Calculated properties

## amorphous In-Ga-Zn oxide (In:Ga:Zn = 1:2:1), O atom (neighbours Ga at 1.78 Å (which has 4 O), Ga at 1.80 Å (4 O); 3.77 Å from the defect) at an O vacancy (charge 0; the missing O was bonded to 1 In and 2 Ga; nearest metals Ga at 1.4 Å, Ga at 1.5 Å, In at 3.3 Å, In at 3.4 Å and Ga at 3.5 Å)
LAK ΔSCF on r2SCAN geometries results
remark: not checked against measurements; a learned potential made the glass; includes a lasting rearrangement of the glass
O 1s core-level shift (CLS) from the mean O binding energy in the pristine film: -0.47 eV

## alpha-Al2O3 (space group R-3c), Y on Al's site next to a vacancy of O, charge +1, spin 1/2, about C1 symmetry, nucleus: Al with 5 O at 1.82 to 1.95 Å, with the most spin
r2SCAN on HSE06 geometries results
remark: the isotropic part lacks core polarization
a_iso(²⁷Al): 184 MHz
axial part b of the aluminum-27 hyperfine interaction (A∥ = A_iso + 2b): 16.2 MHz

## non-crystalline SiO2 with 4.1 surface OH per nm², reaction O-H* + O-Ta(NMe2)4* → (O)2Ta(NMe2)3* + HNMe2 (later ligand exchange; following O-H* + Ta(NMe2)5 → O-Ta(NMe2)4* + HNMe2; the grafted Ta is bonded to one O of the surface), surface supercell of 1.45 nm²
r2SCAN+rVV10 results
remark: one patch of a glass that a learned potential made
zero-point correction to ΔE_rxn, to the separated products: -0.01 eV

## Si2V (space group P6222, no. 180), anti-site disordering, order parameter η = 0.76 (η = 1 ordered, η = 0 random), parallel initial spins, ions fixed at their sites, isotropic average over directions
PBEsol + Kubo-Greenwood results
remark: not checked against measurements; the host has few or slow carriers, so it may be off severalfold
spin-resolved residual resistivity for spin aligned with the starting magnetization: 410 μΩ·cm
spin-down residual resistivity (spin antiparallel to the initial moments): 410 μΩ·cm

## the aqueous cleavage of the Si-O bond of SiF3-OSiH3 (a cluster model of SiO2) by water, 4 further explicit waters, in pure water, an alternative to the lowest path found, associative path
ωB97M-V/C-PCM//B3LYP-D4 results
remark: this method missed its lab check
free energy of activation ΔG_act (25 °C, max. rise from reactants or any prior minimum): 39.1 kJ/mol

## amorphous indium gallium zinc oxide with an atomic ratio of In:Ga:Zn = 1:4:1, Ga atom (bonded to 5 O at 1.85 to 2.06 Å), no defects, quench #7
HSE06 on r2SCAN geometries results
remark: such values missed their lab check; a learned potential made the glass
gallium-71 quadrupolar coupling C_Q: -16.3 MHz

## amorphous indium gallium zinc oxide with an atomic ratio of In:Ga:Zn = 1:3:6, Zn atom (bonded to 3 O and 1 H; to 4 O without the defect; 1.85 Å from the defect) at interstitial H (charge -1; as H on metal; nearest metals Zn at 1.6 Å, Zn at 1.8 Å, Ga at 2.5 Å, Zn at 3.1 Å and In at 3.2 Å)
DFT-r2SCAN results
remark: such values missed their lab check; a learned potential made the glass; usually not the lowest form at this charge
electric quadrupole interaction constant C_Q(⁶⁷Zn): 24.4 MHz
quadrupolar asymmetry parameter η_Q: 0.82

## AlN(0001) (0.75 ML OH and 0.25 ML H2O filling the Al top sites) + 8.0 HCl adsorbed per nm², removal of one surface atom as NH3(g), cell area 1.00 nm²
rev-vdW-DF2//r2SCAN+rVV10 results
remark: not checked against measurements; a rebuilt layer, which a real surface needn't reach; an upper bound; the polar slab has an unscreened field; the starting surface has a lower form
energy required for removal at the least strongly held site found, any ligands being taken from the surface: 1.28 eV

## rutile O2Sn, rhodium atom occupying a tin lattice site, charge +1, spin 1, about D2h symmetry, nucleus: Sn with 6 O at 2.06 to 2.08 Å, 5.87 Å from the atom with the most spin, mean of 4 alike
r2SCAN on HSE06 geometries results
remark: the isotropic part lacks core polarization
isotropic ¹¹⁹Sn hyperfine coupling constant A_iso: 4.82 MHz
anisotropic part (A∥ − a)/2 of the ¹¹⁹Sn hyperfine interaction: -0.45 MHz

## amorphous InGaZnO4 cooled from the melt at 270 K/ps, O atom (bonded to 2 In and 1 Ga; to 2 In, 1 Ga and 1 Zn without the defect; 2.75 Å from the defect) at interstitial H (charge +1; as a hydroxyl; nearest metals Zn at 2.6 Å, In at 2.6 Å, In at 2.7 Å, Zn at 2.9 Å and Ga at 3.2 Å)
LAK on r2SCAN geometries results
remark: such values missed their lab check; a learned potential made the glass; includes a lasting rearrangement of the glass
oxygen-17 quadrupolar coupling C_Q: 4.57 MHz

## dangling bond on a silicon atom with two Si and one O nearest neighbors, in the vicinity of the SiO2/Si(001) interface, 1.2 Å into the Si from interface 1, total charge 0, reaction: Si-F + H2O → Si-OH + HF
DFT-HSE06 results
remark: one path at one site in one model; an end point may not be fully relaxed; not checked against measurements
reactant-state energy measured from the neutral passivated site and a gas-phase H2O molecule at infinite separation: -0.33 eV
E(TS) w.r.t. isolated passivated site (q = 0) + gas-phase H2O: 1.29 eV
energy of the reaction end point, taking the isolated charge-neutral passivated site plus H2O(g) as zero: 0.16 eV

## In-Ga-O in the amorphous phase (In:Ga at. ratio 2:1), O atom (bonded to 3 Ga; 2.60 Å from the defect) at an O vacancy (charge 0; the missing O was bonded to 2 In and 2 Ga; nearest metals Ga at 1.6 Å, Ga at 1.7 Å, In at 2.6 Å, In at 2.8 Å and Ga at 3.4 Å)
LAK on r2SCAN geometries results
remark: such values missed their lab check; a learned potential made the glass; includes a lasting rearrangement of the glass
oxygen-17 quadrupolar coupling C_Q: 4.92 MHz

## gas-phase dissociative ionization TiCl3(Me-amd) + e⁻ → TiCl3 + Me-amd⁺ (rearranged) + 2 e⁻, Me-amd: N,N'-dimethylacetamidinato
ωB97M-V//ωB97X-D3(BJ) results
remark: not checked against measurements
minimum energy thermochemically required for the reaction at 0 K: 11.53 eV

## HCHO adsorbed on the N termination of epsilon-TaN(10-11)
detailed balance with unit sticking on r2SCAN+rVV10//rev-vdW-DF2 results
remark: the same calculation in rev-vdW-DF2 missed its lab check on binding energies
log10 of the thermal desorption rate constant k_des in s⁻¹ at 200 °C: -19.5
log10 of the thermal desorption rate constant k_des in s⁻¹ at 300 °C: -13.1
log10 of the thermal desorption rate constant k_des in s⁻¹ at 400 °C: -8.6

## zinc interstitial in amorphous W36Si14N50, geometry-optimized from the largest cavities, site average
DFT-r2SCAN results
remark: not checked against measurements; a learned potential made the glass
solution energy referenced to bulk Zn: 0.26 eV

## Al(CH3)2 adsorbed on Al/Sc-terminated Al3Sc(111) precovered with 2.5 (MeCp) per nm², A = 2.03 nm²
RPBE//rev-vdW-DF2 results
remark: the same calculation in rev-vdW-DF2 missed its lab check on clean surfaces; the surface itself rearranges; may include a further rebuilding of the surface; the clean surface's cell may differ in width
adsorption energy penalty vs. the clean surface (positive = weaker binding): 1.01 eV

## splitting of adsorbed SiH2I2 into adsorbed SiH2I and one I adatom on the Si-terminated (112) face of tetragonal WSi2 precovered with iodine at an areal density of 5.6 atoms/nm², A = 1.24 nm²
harmonic transition-state theory on RPBE//rev-vdW-DF2 results
remark: the surface itself rearranges; the layer has a lower arrangement that the search missed; the layer rearranges into a higher form than its reference, and a lower one may exist; may include a further rebuilding of the surface; the reactant is unbound in this method, so this means little
base-10 logarithm of the forward reaction rate constant in s⁻¹ at 200 °C: -19.4
base-10 logarithm of the forward reaction rate constant in s⁻¹ at 300 °C: -13.8
base-10 logarithm of the forward reaction rate constant in s⁻¹ at 400 °C: -9.9

## solid Hf2(thd)2(OiPr)6, molecular crystal, space group P-1, 1 formula unit per primitive cell, disorder removed by choosing one ordered configuration
r2SCAN-D4//rev-vdW-DF2 results
remark: the same calculation in rev-vdW-DF2 missed its lab check on differences between like compounds; melting and decomposition are ignored; this method overstates metal-organics' vapor pressures, on average over tenfold; a very soft mode may overstate the entropy and pressure
log10 vapour pressure (Pa) at 25 °C: -7.6
log10 vapour pressure (Pa) at 200 °C: 3.1
log10 vapour pressure (Pa) at 250 °C: 4.8
log10 vapour pressure (Pa) at 300 °C: 6.2
T_subl at p_sat = 1 Torr: 450 K

## amorphous indium gallium zinc oxide with an atomic ratio of In:Ga:Zn = 5:1:3, O atom (bonded to 2 In and 2 Zn; 2.85 Å from the defect) at an O vacancy holding two H (charge +2; as one H on metal and a hydroxyl; the missing O was bonded to 2 In and 2 Zn; nearest metals In at 1.9 Å, Zn at 2.1 Å, Zn at 2.2 Å, In at 2.6 Å and Zn at 3.7 Å)
DFT-r2SCAN results
remark: not checked against measurements; a learned potential made the glass; without the cell's charged background, about 0.2 eV higher per unit of positive charge; with the core hole its sign may differ
O 1s binding energy shift in the initial-state approximation, relative to the O mean in the pristine film: 0.34 eV
O 1s binding energy shift in the initial-state approximation, relative to the same atom without the defect: 0.41 eV

## amorphous In-Ga oxide (In:Ga = 1:1), O atom (bonded to 4 Ga at 1.85 to 2.25 Å), defect-free, quenched sample 5
DFT-r2SCAN results
remark: such values missed their lab check; a learned potential made the glass
oxygen-17 quadrupolar coupling C_Q: 3.72 MHz
quadrupolar asymmetry parameter η_Q: 0.46

## hexagonal La2O3 (space group P-3m1, no. 164), fluorine atom occupying an oxygen lattice site adjacent to a silicon atom occupying a lanthanum lattice site, charge +2, at a 6-fold site of O, Cs symmetry, local vibrational mode: the 4th highest of 4, mainly a stretch of O-Si
DFT-r2SCAN results
remark: its lab check passed, but had no case like this
²⁸Si→³⁰Si isotope shift of the harmonic frequency for the defect's Si atom: -10.1 cm⁻¹

## HfO2 (space group Pca21, no. 29), nitrogen atom occupying an oxygen lattice site adjacent to a hydrogen interstitial defect, charge +1, spin 1/2, on the O site with 3 Hf at a mean 2.10 Å, about C1 symmetry, nucleus: O with 4 Hf at 2.12 to 2.31 Å, 2.56 Å from the atom with the most spin
DD-PBE0 on HSE06 geometries results
remark: this charge is never the stable one; the electron may be partly the host's own
¹⁷O Fermi contact term: -7.85 MHz
¹⁷O anisotropic hfi parameter (A∥ − a)/2: -5.36 MHz
¹⁷O nuclear quadrupole coupling e²Qq/h: -0.97 MHz
Voronoi spin population of the atom: 0.030 electrons

## BiSbTe3 (space group P2/m), Ti on Bi's site, an ordered alloy, with the pure elements as reservoirs
rev-vdW-DF2 with HSE06 band edges results
remark: an unsure finite-size correction; not checked against measurements
defect formation enthalpy with the Fermi energy at midgap: -0.90 eV
favoured charge state with the Fermi energy at the middle of the band gap: 1 e

## wurtzite OZn (space group P63mc, no. 186), gallium atom occupying a zinc lattice site adjacent to a missing zinc atom, total spin moment of 2 μB in the +1 charge state and 1 μB in the 0 charge state
HISS + one-dimensional multiphonon theory with HSE06 coupling results
remark: from an extrapolated curve; near or past the s-wave limit, so it only shows fast capture; such values missed their lab check badly, and real capture can be far faster
direct NMP hole capture cross section, 300 K, charge state 0: 3.5e-14 cm²

## hydrolysis of the Ga–P bond in the GaP cluster model Ga(OH)2(H2O)-PH2 by H2O in aqueous solution, hydrolysis in pure H₂O, 6 explicit waters in addition to the reactants
r2SCAN-D4/SMD//B3LYP-D4 results
remark: this method missed its lab check; includes the metal's uptake of water; the metal may hold too few waters
G(intermediate) − G(separated reactants) at 25 °C (bond intact, no new metal-bound group other than water): -14.8 kJ/mol

## wurtzite GaN with Ca on 4.17% of the cation sites and Ge on 4.17% of the cation sites, stress-free, one quasi-random Ga44Ca2Ge2N48 cell, lowest unconstrained path found for polarization reversal in 48 formula units
r2SCAN+rVV10 results
transition-state cell volume normalized per cation site: 23.59 Å^3
transition-state c/a ratio: 1.646
calculated band-gap energy (at the transition state): 2.07 eV

## amorphous Si2N2O, reaction Si-N + HCl → Si-Cl + H-N of one molecule with one Si-N bond, at one 1.76 Å bond picked as typical, with the attacked Si bonded to 1 O and 3 N, and the leaving N to 3 Si at angles of 134° and 139° to the bond
r2SCAN+rVV10 results
remark: this method missed its lab check on reaction energies; a learned potential made the glass
reaction Gibbs energy at 25 °C and 1 bar partial pressure of each gas: 1.98 eV
reaction Gibbs energy at 400 °C and 1 bar partial pressure of each gas: 2.60 eV
reaction Gibbs energy at 900 °C and 1 bar partial pressure of each gas: 3.39 eV

## uncovered (100) face of Si0.5Ge0.5, reconstructed into asymmetric dimers with primitive (2×2) periodicity, C atom (in CH3AlCl; bonded to 3 H and Al) of reacted AlMe2Cl (split into CH3AlCl (on Ge and Si) and CH3 (on Si)), 0.82 nm⁻² coverage
r2SCAN+rVV10 results
remark: one random arrangement of the alloy; other products may be lower
length of the shortest carbon–hydrogen bond: 1.09 Å
C-H bond length (max): 1.10 Å
interatomic distance between bonded C and Al atoms: 1.93 Å
Δz above the uppermost heavy atom of the adsorbate-free surface: 1.8 Å

## diamond cubic Si, substitutional sulfur dopant adjacent to an oxygen interstitial defect, lowest-energy configuration for each charge state
DD-r2SCAN results
Ω_rel for q = +1 with E_F at the valence-band maximum: 13.1 Å^3
relaxation volume ΔV_rel of the +1 charge state, Fermi energy at the conduction band edge: 10.3 Å^3
min. slope of formation energy vs. (001) biaxial tensile strain across orientational variants of the defect, q = +1, E_F = VBM: -116 meV/%
largest (most positive) strain derivative of the formation energy among defect orientations, (001) biaxial tension, charge state +1, Fermi level at the valence band maximum: -91 meV/%
dE_f/dε for uniaxial stress ∥ [110] (ε > 0 in tension, q = +1, E_F = E_VBM, min. over orientations): -149 meV/%
strain coefficient of the formation energy (tension positive) for uniaxial loading along [110] with free lateral relaxation, most positive over orientations, charge +1, Fermi level at E_V: 40 meV/%

## Al(111) (clean surface), ordered monolayer of the phosphonic acid C7H9O3P (R-PO(OH)2 → RPO3H* + ½ H2, R = benzyl), 4.84 molecules per square nanometre, with 2 in the computational cell
rev-vdW-DF2 results
remark: not checked against measurements
substrate work function before coating: 4.24 eV

## gas-phase protolysis Mo(CH2CHCH2)Cp(CO)2 + CH3CH(CH3)OH → Mo(CH3CH(CH3)O)Cp(CO)2 + CH3CHCH2
ωB97X-D3(BJ) results
length of the newly formed Mo–O bond in the first product: 1.90 Å
MBO of the newly formed Mo–O bond in product 1: 0.99
q_Mo (Hirshfeld, product 1): 0.46 e
length of the newly formed H–C bond in the second product: 1.10 Å
Mayer's bond order for the new hydrogen-carbon bond in the second-listed product: 0.96

## P penetration into stepped Ru(10-15), 1.0 phosphorus atoms per square nanometre, from its most stable site on the surface to its most stable site 2.15 to 4.3 Å down
BEEF-vdW on rescaled rev-vdW-DF2 geometries results
remark: not checked against measurements; a lower route may have been missed
overall energy barrier without zero-point correction: 5.80 eV